According to LDA, the Mg2Cd2S3Te(11-20) surface (P3m1, no. 156) (film thickness 6.3 Å) has an electron affinity of 3.69 eV.

According to HSE06, the LaPdZnGa2(100) surface (I-4m2, no. 119) (film thickness 8.7 Å) has a calculated band gap of 0.00 eV.

At the r²SCAN level, a neutral Ta vacancy (site 3 of 7) in Ta13Cr3 (Amm2) (32-atom cell) shows a mean outward shift of the defect site's first shell of neighbours of -0.035 Å and a largest shift of a host atom of 0.189 Å.

According to LDA, the Pb4O2SBr2(010) surface (C2/m, no. 12) (film thickness 8.1 Å) (remark: doubtful: it includes the strain energy of another functional's geometry) has a surface energy of 0.51 J/m2.

At the MACE-MPA-0 (machine-learned potential) level, IrGa2O6 (Pnnm, no. 58) shows a shear modulus (Hill average) of 45.10 GPa, a Young's modulus (Hill average) of 117.1 GPa, a Poisson's ratio (Hill average) of 0.298, a longitudinal speed of sound in a polycrystal of 4.709 km/s, a transverse speed of sound in a polycrystal of 2.526 km/s and an elastic Debye temperature of 375.8 K.

At the r²SCAN level, the (100) surface of LaRhNiGa2 (P4/nmm) (6.4 Å film) shows a surface energy of 1.40 J/m2.

At the PBEsol+DMFT level, the (110) surface of ScMnRh2 (Fm-3m) (8.7 Å film) shows a largest lasting moment of a d shell in the paramagnet of 4.031 μB and a largest instantaneous moment of a d shell of 4.121 μB.

At the PBEsol level, IrNi5PtAg (I212121) shows a mean distance from Pt to its 12 nearest neighbours of 2.601 Å.